DFT results

GGA-PBEsol gives BeSnPBi (Cc, #9) a lowest zone-centre optic mode frequency (negative when imaginary) of 51.12 cm⁻¹.